Computed values

diamond cubic Si (Fd-3m), interstitial Co, charge 0, spin 1/2, about D3d symmetry, nucleus: Si with 4 Si at 2.36 Å, 5.88 Å from the atom with the most spin, mean of 2 alike by HSE06 (remark: not HSE06's ground state; the isotropic part lacks core polarization) => isotropic part of the ²⁹Si hyperfine tensor -1.26 MHz, silicon-29 dipolar hyperfine coupling constant (A∥ − A_iso)/2 -0.37 MHz
4H-SiC, Ag_Si, 4H polytype, charge 0, spin 3/2, on the hexagonal site of Si, about C3v symmetry, nucleus: Si with 4 C at 1.88 to 1.89 Å, 6.18 Å from the atom with the most spin, mean of 3 alike by HSE06 (remark: the isotropic part lacks core polarization) => isotropic part of the ²⁹Si hyperfine tensor -0.83 MHz, silicon-29 dipolar hyperfine coupling constant (A∥ − A_iso)/2 -0.30 MHz